DFT results

DFT (r2SCAN) run on Ba1 P2 Zn2(001) slab (I4/mmm, no. 139), terminated by half a plane of Ba, with P beneath (remark: The ionisation energy lies outside the usual range, so it may be wrong) finished: theoretical surface band gap = 0.14 eV
r²SCAN+U run on BaCrP2O7 (P-1), (010) surface, ending in 2 O over Cr finished: theoretical surface band gap = 2.84 eV
DFT (r2SCAN) run on Mg1 N2 Sr2(010) slab (Ibam, no. 72), Sr-terminated, with N beneath finished: theoretical surface band gap = 0.87 eV
DFT (r2SCAN) run on B3 Si1(110) slab (Imma, no. 74), B-terminated, with 2 B beneath finished: theoretical surface band gap = 1.18 eV
DFT (r2SCAN) run on Ba3 Fe2 O5 Te1(101) slab (P4/mmm, no. 123), terminated by half a plane of BaTe, with O beneath finished: theoretical surface band gap = 0.29 eV
DFT (r2SCAN) run on Ba2 H6 Ru1(110) slab (Fm3̄m, no. 225), terminated by 2 H, with Ba₂RuH₂ beneath finished: theoretical surface band gap = 1.83 eV
r²SCAN+U run on Ga1 O3 V1(101̄0) slab (P6₃/mmc, no. 194), GaO₂-terminated, with V₂O₂ beneath finished: theoretical surface band gap = 1.31 eV
DFT (r2SCAN) run on F1 La3 N4 Si1(010) slab (Pnma, no. 62), La-terminated, with N beneath finished: theoretical surface band gap = 1.66 eV